Simulation summary

## BrClCs₂F₁₂ [R-3]
B1WC results
remark: doubtful: it includes the strain energy of another functional's geometry
energy of mixing from CsClF6 and CsBrF6 in the R-3 structure: 0.157 meV/atom